Within DFT (r2SCAN), SrAgP (P63/mmc) is found to have a crystal density of 5.37 g/cc, an energy relative to the most stable decomposition products of -56 meV atom⁻¹ and a cohesive energy of the solid of 3.57 eV per atom.